{"formula": "ordered In₀.₂Ga₀.₂Al₀.₆N", "sg": "Imm2", "xc": "DFT-r2SCAN", "E_form [eV per atom]": -1.1}
{"formula": "Ca₆Ge₂O", "sg": "Fm3̄m", "xc": "DFT-r2SCAN", "E_form [eV per atom]": -1.1}
{"formula": "ScRh2Si2", "sg": "I4/mmm", "xc": "DFT (LDA)", "E_form [eV per atom]": -1.1}
{"formula": "BeZnSi₂As₄", "sg": "I4̄", "xc": "DFT-r2SCAN", "E_form [eV per atom]": -0.3}
{"formula": "Na2RuI6", "sg": "R-3", "xc": "DFT-PBEsol", "remark": "doubtful: it includes the strain energy of another functional's geometry", "E_form [eV per atom]": -0.7}
{"formula": "ordered Cd₀.₆₂₅Hg₀.₁₂₅Zn₀.₂₅Se", "sg": "P3m1", "xc": "DFT-PBEsol", "E_form [eV per atom]": -0.5}
{"formula": "ordered MgS₀.₅Se₀.₂₅Te₀.₂₅", "sg": "Cm", "xc": "PBEsol+D3(BJ)", "E_form [eV per atom]": -1.2}
{"formula": "Mg₆InSn", "sg": "P4/mmm", "xc": "DFT-HSE06", "E_form [eV per atom]": -0.1}